Computed values

- freestanding (101)-oriented tetragonal HfO₂ (P42/nmc) thin film with a thickness of 3 cation layers, indexed on a 3.6 × 3.6 × 5.2 Å cell, in-plane lattice relaxed, with areas as cut, bare: r2SCAN+rVV10 (remark: not checked against measurements; the film left that phase as it relaxed, and what it became depends on the search) slab energy in excess of the bulk crystal divided by the total area of both surfaces 1.249 J m⁻², energy with respect to the bulk monoclinic (P21/c) phase 708.8 meV per cation, magnitude of the vacuum-level offset between the two faces 0.00 eV
- free-standing Hf₀.₅Zr₀.₅O₂ slab (parent phase: polar orthorhombic Pca21, orientation: (111), cation layers: 5), polar axis c, Hf and Zr in alternate planes, at +3% biaxial strain, bare: one-shot HSE06 on r2SCAN+rVV10 orbitals and geometries (remark: not checked against measurements; includes the effect of the field from its faces' net charge) (E_slab − N·E_bulk)/(2A), with E_bulk at the same strain as the slab 1.325 J m⁻², ΔE vs. unstrained bulk m-phase (P21/c) 522.1 meV per cation
- freestanding (110)-oriented tetragonal ZrO₂ (P42/nmc) thin film with a thickness of 6 cation layers, indexed on a 3.6 × 3.6 × 5.2 Å cell, with 1 HCl taken up on each face per 26 Å² cell: LDA on r2SCAN+rVV10 geometries (remark: not checked against measurements; the film left that phase as it relaxed, and what it became depends on the search) slab energy in excess of the bulk crystal and free HCl at 0 K, divided by the total area of both surfaces 0.238 J m⁻², total energy referenced to the bulk monoclinic (P21/c) crystal and isolated HCl molecules at T = 0 K 120.2 meV per cation, energy of adsorption on the initially bare film, per HCl (negative when energetically favoured) -3.161 eV